Simulation summary

Mg6ZnCrO8 (P4/mmm) was studied in r2SCAN+U, where its Zn 3d orbital occupancy per atom equals 9.9, its occupied Zn 3d band center relative to the Fermi level equals -8.80 eV, its Cr 3d orbital occupancy per atom equals 4.5, its occupied Cr 3d band center relative to the Fermi level equals -3.51 eV, its O 2p orbital occupancy per atom equals 5.4 and its occupied O 2p band center relative to the Fermi level equals -6.86 eV. IrGa2Sn (Cmcm) was studied in r2SCAN, where its Ir 5d orbital occupancy per atom equals 8.1, its occupied Ir 5d band center relative to the Fermi level equals -3.23 eV, its Ga 4s orbital occupancy per atom equals 1.1, its occupied Ga 4s band center relative to the Fermi level equals -6.57 eV, its Ga 4p orbital occupancy per atom equals 2.1 and its occupied Ga 4p band center relative to the Fermi level equals -4.14 eV. LiNiPaSe3 (P21/m) was studied in r2SCAN, where its Ni 3d orbital occupancy per atom equals 8.8, its DOS-weighted average of E − E<sub>VBM</sub> over occupied Ni 3d states equals -1.61 eV, its Pa 6d orbital occupancy per atom equals 2.8, its Pa 5f orbital occupancy per atom equals 1.7, its DOS-weighted average of E − E<sub>VBM</sub> over occupied Pa 5f states equals -1.75 eV and its Se 4p orbital occupancy per atom equals 4.5. Within r2SCAN, AgNbS2 (P63/mmc) is found to have an Ag 4d orbital occupancy per atom of 9.8, an occupied Ag 4d band center relative to the Fermi level of -4.82 eV, a Nb 4d orbital occupancy per atom of 4.2, an occupied Nb 4d band center relative to the Fermi level of -3.20 eV, a S 3p orbital occupancy per atom of 4.5 and an occupied S 3p band center relative to the Fermi level of -4.27 eV. Within r2SCAN, CoLa<sub>2</sub>Ca (R-3m) is found to have a La 5d orbital occupancy per atom of 2.3, an occupied La 5d band center relative to the Fermi level of -1.59 eV, a La 4f orbital occupancy per atom of 0.2, an occupied La 4f band center relative to the Fermi level of -1.37 eV, a Co 3d orbital occupancy per atom of 8.0 and an occupied Co 3d band center relative to the Fermi level of -1.58 eV. Cu6ZnGa2 (C2/m) was studied in r2SCAN, where its Ga 4p orbital occupancy per atom equals 2.9 and its occupied Ga 4p band center relative to the Fermi level equals -4.22 eV. Al<sub>2</sub>Fe<sub>3</sub>Ge<sub>3</sub> (P-1) was studied in r2SCAN, where its Ge 4p orbital occupancy per atom equals 2.8 and its occupied Ge 4p band center relative to the Fermi level equals -4.40 eV. Within r2SCAN, FeSbS (Pbca) is found to have a S 3p orbital occupancy per atom of 4.4 and a DOS-weighted average of E − E<sub>VBM</sub> over occupied S 3p states of -4.87 eV. La6GeS5 (C2/m) was studied in r2SCAN+rVV10, where its La 5d orbital occupancy per atom equals 2.0, its La 4f orbital occupancy per atom equals 0.2, its occupied La 4f band center relative to the Fermi level equals -2.38 eV, its Ge 4s orbital occupancy per atom equals 1.3, its occupied Ge 4s band center relative to the Fermi level equals -7.88 eV and its Ge 4p orbital occupancy per atom equals 2.9. Na5CoF8 (Cmmm) was studied in r2SCAN+U, where its Co 3d orbital occupancy per atom equals 6.6, its DOS-weighted average of E − E<sub>VBM</sub> over occupied Co 3d states equals -4.20 eV, its F 2p orbital occupancy per atom equals 5.8 and its DOS-weighted average of E − E<sub>VBM</sub> over occupied F 2p states equals -1.57 eV. CuRhNi<sub>6</sub> (Fmmm) was studied in r2SCAN, where its Ni 3d orbital occupancy per atom equals 8.8, its occupied Ni 3d band center relative to the Fermi level equals -2.23 eV, its Rh 4d orbital occupancy per atom equals 8.4, its occupied Rh 4d band center relative to the Fermi level equals -3.14 eV, its Cu 3d orbital occupancy per atom equals 9.7 and its occupied Cu 3d band center relative to the Fermi level equals -3.04 eV. Within r2SCAN, In<sub>7</sub>AgLa<sub>2</sub> (P4mm) is found to have a La 5d orbital occupancy per atom of 2.0, an occupied La 5d band center relative to the Fermi level of -2.14 eV, a La 4f orbital occupancy per atom of 0.2, an occupied La 4f band center relative to the Fermi level of -1.18 eV, an Ag 4d orbital occupancy per atom of 9.7 and an occupied Ag 4d band center relative to the Fermi level of -5.56 eV. Within r2SCAN, K<sub>2</sub>TeF<sub>7</sub> (C2/c) is found to have a F 2p orbital occupancy per atom of 5.6 and a DOS-weighted average of E − E<sub>VBM</sub> over occupied F 2p states of -4.13 eV. Within r2SCAN, In<sub>9</sub>Co<sub>4</sub>La<sub>11</sub> (P2/m) is found to have an In 5s orbital occupancy per atom of 1.2, an occupied In 5s band center relative to the Fermi level of -5.45 eV, an In 5p orbital occupancy per atom of 2.1 and an occupied In 5p band center relative to the Fermi level of -1.61 eV. PtSrBa<sub>3</sub> (C2/m) was studied in r2SCAN+rVV10, where its Ba 5p orbital occupancy per atom equals 6.0, its occupied Ba 5p band center relative to the Fermi level equals -14.35 eV, its Pt 5d orbital occupancy per atom equals 9.5 and its occupied Pt 5d band center relative to the Fermi level equals -3.15 eV. Within r2SCAN, SnGa<sub>5</sub> (Cmmm) is found to have a Ga 4s orbital occupancy per atom of 1.3, an occupied Ga 4s band center relative to the Fermi level of -5.19 eV, a Ga 4p orbital occupancy per atom of 1.8, an occupied Ga 4p band center relative to the Fermi level of -4.30 eV, a Sn 5s orbital occupancy per atom of 1.4 and an occupied Sn 5s band center relative to the Fermi level of -6.47 eV. Within r2SCAN, NbV2Rh (P42/mmc) is found to have a Nb 4d orbital occupancy per atom of 4.3, an occupied Nb 4d band center relative to the Fermi level of -2.56 eV, a V 3d orbital occupancy per atom of 3.9, an occupied V 3d band center relative to the Fermi level of -1.70 eV, a Rh 4d orbital occupancy per atom of 8.1 and an occupied Rh 4d band center relative to the Fermi level of -3.57 eV. Ni<sub>2</sub>Si (P4/nmm) was studied in r2SCAN, where its Ni 3d orbital occupancy per atom equals 8.9, its occupied Ni 3d band center relative to the Fermi level equals -2.69 eV, its Si 3p orbital occupancy per atom equals 3.1 and its occupied Si 3p band center relative to the Fermi level equals -4.94 eV. BaKPSe<sub>4</sub> (Pnma) was studied in r2SCAN+rVV10, where its K 3p orbital occupancy per atom equals 6.0, its DOS-weighted average of E − E<sub>VBM</sub> over occupied K 3p states equals -13.74 eV, its Ba 5p orbital occupancy per atom equals 6.0, its DOS-weighted average of E − E<sub>VBM</sub> over occupied Ba 5p states equals -12.49 eV, its P 3p orbital occupancy per atom equals 3.0 and its Se 4p orbital occupancy per atom equals 4.8. InCs<sub>3</sub>O<sub>3</sub> (P2<sub>1</sub>/c) was studied in r2SCAN+rVV10, where its O 2p orbital occupancy per atom equals 5.2 and its DOS-weighted average of E − E<sub>VBM</sub> over occupied O 2p states equals -0.82 eV. Within r2SCAN+rVV10, C10H12F6O6 (P21) is found to have a C 2p orbital occupancy per atom of 2.3, a DOS-weighted average of E − E<sub>VBM</sub> over occupied C 2p states of -4.83 eV, a H 1s orbital occupancy per atom of 0.6, a DOS-weighted average of E − E<sub>VBM</sub> over occupied H 1s states of -4.28 eV, an O 2p orbital occupancy per atom of 4.6 and a DOS-weighted average of E − E<sub>VBM</sub> over occupied O 2p states of -3.14 eV. La2NiRh4P3 (P-4m2) was studied in r2SCAN, where its La 5d orbital occupancy per atom equals 2.2, its occupied La 5d band center relative to the Fermi level equals -3.04 eV, its La 4f orbital occupancy per atom equals 0.2, its occupied La 4f band center relative to the Fermi level equals -2.27 eV, its Ni 3d orbital occupancy per atom equals 8.8 and its occupied Ni 3d band center relative to the Fermi level equals -1.94 eV. Within r2SCAN+U, Ca<sub>2</sub>CuP<sub>2</sub>O<sub>8</sub> (C2/m) is found to have a Cu 3d orbital occupancy per atom of 9.2, a DOS-weighted average of E − E<sub>VBM</sub> over occupied Cu 3d states of -3.33 eV, a P 3p orbital occupancy per atom of 1.0, a DOS-weighted average of E − E<sub>VBM</sub> over occupied P 3p states of -5.01 eV, an O 2p orbital occupancy per atom of 5.1 and a DOS-weighted average of E − E<sub>VBM</sub> over occupied O 2p states of -2.81 eV. Zn<sub>12</sub>La (I4/mmm) was studied in r2SCAN, where its La 5d orbital occupancy per atom equals 3.5, its occupied La 5d band center relative to the Fermi level equals -2.20 eV, its La 4f orbital occupancy per atom equals 0.2, its occupied La 4f band center relative to the Fermi level equals -1.86 eV, its Zn 3d orbital occupancy per atom equals 10 and its occupied Zn 3d band center relative to the Fermi level equals -7.74 eV. Within r2SCAN+rVV10, Sr3ScHf2As6 (C2/m) is found to have a Sc 3d orbital occupancy per atom of 1.7, a Hf 5d orbital occupancy per atom of 2.7, an As 4s orbital occupancy per atom of 1.7, an occupied As 4s band center relative to the Fermi level of -9.96 eV, an As 4p orbital occupancy per atom of 4.2 and an occupied As 4p band center relative to the Fermi level of -1.87 eV. Within r2SCAN, Pb<sub>8</sub>CdB<sub>6</sub>O<sub>18</sub> (R-3) is found to have a B 2p orbital occupancy per atom of 1.0, a DOS-weighted average of E − E<sub>VBM</sub> over occupied B 2p states of -4.45 eV, an O 2p orbital occupancy per atom of 4.9 and a DOS-weighted average of E − E<sub>VBM</sub> over occupied O 2p states of -2.88 eV. ScLa<sub>3</sub>Si<sub>2</sub> (Immm) was studied in r2SCAN, where its Si 3p orbital occupancy per atom equals 3.1 and its occupied Si 3p band center relative to the Fermi level equals -1.72 eV. Within r2SCAN+rVV10, C<sub>6</sub>H<sub>4</sub>N<sub>2</sub>O<sub>2</sub>S<sub>3</sub> (P2<sub>1</sub>/c) is found to have a C 2p orbital occupancy per atom of 2.8, a DOS-weighted average of E − E<sub>VBM</sub> over occupied C 2p states of -4.47 eV, a H 1s orbital occupancy per atom of 0.7, a DOS-weighted average of E − E<sub>VBM</sub> over occupied H 1s states of -6.13 eV, an O 2p orbital occupancy per atom of 4.8 and a DOS-weighted average of E − E<sub>VBM</sub> over occupied O 2p states of -3.24 eV. Within r2SCAN, CuRuZr<sub>2</sub> (P4/mmm) is found to have a Zr 4d orbital occupancy per atom of 3.1, an occupied Zr 4d band center relative to the Fermi level of -2.42 eV, a Ru 4d orbital occupancy per atom of 7.4, an occupied Ru 4d band center relative to the Fermi level of -2.66 eV, a Cu 3d orbital occupancy per atom of 9.6 and an occupied Cu 3d band center relative to the Fermi level of -3.44 eV. Within r2SCAN, GaNi<sub>2</sub>La<sub>4</sub>Ge<sub>4</sub> (C2/m) is found to have a Ga 4s orbital occupancy per atom of 1.2, an occupied Ga 4s band center relative to the Fermi level of -5.85 eV, a Ga 4p orbital occupancy per atom of 1.9, an occupied Ga 4p band center relative to the Fermi level of -1.76 eV, a Ge 4s orbital occupancy per atom of 1.4 and an occupied Ge 4s band center relative to the Fermi level of -8.44 eV. C<sub>14</sub>H<sub>8</sub>Cl<sub>3</sub>N<sub>3</sub>O<sub>5</sub>Pb (P-1) was studied in r2SCAN+rVV10, where its O 2p orbital occupancy per atom equals 4.6, its DOS-weighted average of E − E<sub>VBM</sub> over occupied O 2p states equals -3.14 eV, its N 2p orbital occupancy per atom equals 3.0, its DOS-weighted average of E − E<sub>VBM</sub> over occupied N 2p states equals -4.94 eV, its H 1s orbital occupancy per atom equals 0.7 and its DOS-weighted average of E − E<sub>VBM</sub> over occupied H 1s states equals -5.78 eV. Within r2SCAN+rVV10, C13H15Cl2NO3Ru (P-1) is found to have a N 2p orbital occupancy per atom of 4.0, a DOS-weighted average of E − E<sub>VBM</sub> over occupied N 2p states of -6.44 eV, a H 1s orbital occupancy per atom of 0.6, a DOS-weighted average of E − E<sub>VBM</sub> over occupied H 1s states of -6.54 eV, a Ru 4d orbital occupancy per atom of 6.7 and a DOS-weighted average of E − E<sub>VBM</sub> over occupied Ru 4d states of -1.46 eV.